Calculated properties

formula & space group & system & functional & remark & result \\
\hline
HfZrSnS6 & R3, rhombohedral & freestanding sheet, 1L nanosheet & HSE06+D3 & - & electron affinity (EA) 5.7 eV \\
BaAu2In & R-3m, rhombohedral & substitutional Sr impurity at the Ba site, substituted fraction x = 1/8 & HSE06 & - & average DOS within approximately ±0.4 eV of the Fermi level 0.458 states/eV per atom \\
ordered Ge0.5Si0.5O2 & Pc, monoclinic & neutral O vacancy (site 4 of 4), supercell size: 24 atoms, reference: pure elements & PBEsol+D3(BJ) & doubtful: it includes the strain energy of another functional's geometry & ΔE_f 2.9 eV \\
WPd2 (100) surface & Immm, orthorhombic & 6.9-Å-thick slab & r2SCAN & - & calculated E_g 0.0 eV \\
CaRh2Si2 (100) surface & I4/mmm, tetragonal & 6.1-Å-thick slab & r2SCAN+SOC & doubtful & average DOS within approximately ±0.2 eV of the Fermi level 0.523 states/eV per atom \\
In3BiS2SeTe3 & Imm2, orthorhombic & - & PBEsol & - & calculated E_g 0.0 eV \\
CdHgZn2Te4 (010) surface & Cm, monoclinic & 8.8-Å-thick slab & HSE12 & - & IP 5.9 eV \\
MgHf2O5 & Cmcm, orthorhombic & - & r2SCAN & - & V/N 13 Å³/atom \\
MnAl4 (110) surface & I4/m, tetragonal & 13.2-Å-thick slab & PBEsol & - & surface energy 1.5 J m⁻² \\
Sc2Pt4AlGe & Amm2, orthorhombic & - & r2SCAN & - & cell parameter a 7.172 Å; unit-cell parameter b 3.528 Å; unit cell dimension c 10.44 Å \\
PbSnSTe & Cm & (010) surface, 8.6 Å film & r2SCAN & - & surface energy 0.2 J m⁻² \\
MgLaNiAl (110) surface & Cmc2_1, orthorhombic & 7.9-Å-thick slab & r2SCAN & - & mean distance to the closest neighbouring atom 2.526 Å; film thickness t from the outermost nuclear positions 6.993 Å; shortest interatomic distance 2.427 Å \\
gasparite-(La) (LaAsO4) & - & substitutional Ge impurity at the As site, substituted fraction x = 1/4 & HSE06 & - & calculated widest gap in the density of states around E_F 4.024 eV; calculated gap between the highest occupied and lowest unoccupied levels 2.264 eV; net spin magnetisation per cell 1 Bohr magnetons; highest spin moment of any atom 0.752 Bohr magnetons \\
Rb10CuAuO4Te2 & I4/mmm & - & SCAN & - & energy relative to the composition-weighted average of Rb5CuO2Te and Rb5AuO2Te in their P4/mmm forms 0.571 meV atom⁻¹ \\
Zr4AgZn (110) surface & P4/mmm, tetragonal & 6.9-Å-thick slab & BEEF-vdW & - & electron work function 4.1 eV \\
Ti4C2SSe (11-20) surface & P-6m2, hexagonal & 4.8-Å-thick slab & PBEsol & - & electron work function 3.9 eV \\
ordered AlAs0.2Sb0.8 (100) surface & Imm2, orthorhombic & 6.4-Å-thick slab & MS-PBEl & - & electron affinity (EA) 4.9 eV \\
Ca2PbBr6 & P-31m & (10-10) surface, 12.6 Å film & HSE06 & - & IP 7.1 eV \\
VCu2 (101) surface & I4/mmm, tetragonal & 9.8-Å-thick slab & AM05 & - & electron work function 4.2 eV \\
Zr2O & P312, trigonal & neutral O vacancy (site 1 of 5), 36-atom cell, Zr-rich growth conditions & HSE06 & doubtful: it includes the strain energy of another functional's geometry & ΔE_f -0.4 eV \\
Chevrel-phase Mo3Se4 & - & substitutional Te impurity at the Se site (3-fold site), doped with 12.5% tellurium & r2SCAN & - & calculated gap between the highest occupied and lowest unoccupied levels 0.018 eV \\
HfSe2I2 & P-1, triclinic & - & rev-vdW-DF2 & doubtful & average electron effective mass 1.25 m_0 \\
K2Cu3Ge5O14 & P-1, triclinic & substitutional Ga impurity at the Ge site (site 3 of 3), substituted fraction x = 1/5 & HSEsol & - & calculated gap between the highest occupied and lowest unoccupied levels 1.153 eV; net spin magnetisation per cell 2 Bohr magnetons; highest spin moment of any atom 0.716 Bohr magnetons \\
CaLaAgTe3 & Cmcm, orthorhombic & - & HSE06 & - & calculated E_g 1.5 eV \\